Calculated properties

We ran HSE06 hybrid DFT on a Ta substitutional on Hf in ordered Hf0.5Zr0.5O2 (space group Pc, monoclinic) (total magnetic moment 2 μB for q = -1 and 1 μB for q = -2) (remark: one charge is never the lowest (negative U); from an extrapolated curve; such barriers missed their lab check, and real ones can be far lower) and found that its ΔEb for electron capture, q = -1 (classical, from potential energy curves along the configuration coordinate) is 0.44 eV and its Marcus electron-capture barrier, q = -1 is 0.24 eV.
We ran HSE06 hybrid DFT on a defect pair of a Si substitutional on Al and interstitial H in α-aluminium oxide (space group R-3c, rhombohedral) (spin magnetic moments of 1 and 0 μB in charge states -1 and -2, respectively, metastable in charge state -1) (remark: it has rearranged away from the named sites; such barriers missed their lab check, and real ones can be far lower) and found that its ΔEb for electron capture, q = -1 (classical, from potential energy curves along the configuration coordinate) is 0.02 eV, its Marcus electron-capture barrier, q = -1 is 0.02 eV and its hole capture barrier from Marcus theory (initial charge state -2) is 2.20 eV.
When a defect pair of antisite C on the Si sublattice and a Cl substitutional on C in 4H-silicon carbide (C_h–Si_k site pair, total magnetization 1 μ_B (q = 0) and 0 μ_B (q = -1)) is calculated with r2SCAN meta-GGA (remark: the same atoms are lower as another defect; depends on the cell's size; from an extrapolated curve; such barriers missed their lab check, and real ones can be far lower), the classical h⁺ capture barrier (CCD curve crossing, q_initial = -1) is 2.12 eV.
When a defect pair of a Sc substitutional on Ga and a native N interstitial in gallium(III) nitride (total magnetic moment 1 μB for q = 0 and 0 μB for q = -1) is calculated with HSE06 hybrid DFT (remark: such barriers missed their lab check, and real ones can be far lower), the ΔEb for electron capture, q = 0 (classical, from potential energy curves along the configuration coordinate) is 0.00 eV, the Marcus electron-capture barrier, q = 0 is 0.00 eV, the classical h⁺ capture barrier (CCD curve crossing, q_initial = -1) is 1.40 eV and the hole capture barrier from Marcus theory (initial charge state -1) is 0.59 eV.